## Cr1 F4 Zn1 (space group C2/m, no. 12)
r2SCAN+U results
magnetic moment: 0.7 μB per atom

## Rh1 Sb1 (space group Pnma, no. 62)
PBE results
formation energy from the elements: -0.5 eV/atom

## Th2N2S (space group P-3m1)
PBE results
density ρ: 8.96 g/cm3
energy relative to the most stable decomposition products: -277 meV per atom
cohesive energy Ec: 7.23 eV/atom
experimental value: density = 9.04 g/cm³ (Ce2O2S type, X-ray density, X-ray diffraction)

## Be3 Cu1 Eu2 Ge4 (space group P4̄m2, no. 115)
PBE results
formation energy from the elements: -0.4 eV/atom

## H4 Na1 V1 (space group P6̄, no. 174)
r2SCAN results
maximum local magnetic moment: 1.75 μB
saturation magnetisation μ_0M_s: 0.00 T
energetic preference for ferromagnetism over the lowest-lying alternative ordering: -193 meV per magnetic atom

## CaBe2N2 (space group P-3m1), compare: structure
PBE against the same structure results
PBE energy relative to the lower-energy structure reported in the trial: 86 meV per atom

## Br4 Nb1 Se4 Si1 (space group P1̄, no. 2)
r2SCAN+D4 results
formation energy from the elements: -0.7 eV/atom

## Ge2 O6 Pb1 (space group C2/m, no. 12)
r2SCAN results
magnetic moment: 0.0 μB per atom

## N2 Sc1 Zr1 (space group P4/mmm, no. 123)
r2SCAN results
bulk elastic modulus: 242 GPa

## Cu1 Hf1 Sc1 (space group I4mm, no. 107)
PBE results
density ρ: 8.27 g/cm3
energy relative to the most stable decomposition products: 84 meV per atom
cohesive energy Ec: 4.79 eV/atom
N(EF): 1.47 per eV per atom

## Cu2 Si1 Te4 Zn1 (space group Pmn2₁, no. 31)
r2SCAN results
magnetic moment: 0.0 μB per atom

## Ni1 Ru2 Th3 (space group Cmcm, no. 63)
r2SCAN results
formation energy from the elements: -0.5 eV/atom